DFT results

Calculations on vacancy-ordered double perovskite HfCs2I6 with RPBE (remark: doubtful) yield a mean electron mass of 1.29 electron masses.
Calculations on CdHg5S6 (P1) with GLLB-SC yield a mean electron mass of 0.46 electron masses.
Calculations on Rb2AgSbO4 (P21/m) with vdW-DF yield a mean electron mass of 0.45 electron masses.
With PBE, we obtain for a sheet of InGaSeTe (-1.2% biaxial strain in its plane) a mean electron mass of 0.15 electron masses.
With PBE+D3(BJ), we obtain for GaAlSb2 (R3m) a mean electron mass of 0.03 electron masses.
With r²SCAN, we obtain for galena (PbS) (uniaxially strained by +2.4% along [001], zero transverse strain) a mean electron mass of 0.18 electron masses. Experimentally, unstrained PbS (halite, Fm-3m) has an electron mass of 0.16 m_e (density-of-states).
With PBEsol, we obtain for Cd3SeTe2 (I-4m2, tetragonal) (uniaxially strained by -3.6% along [100], zero transverse strain) a mean electron mass of 0.05 electron masses.
With rSCAN, we obtain for Pb2ZrTiO6 (P4/mmm) (remark: doubtful) a mean electron mass of 0.85 electron masses.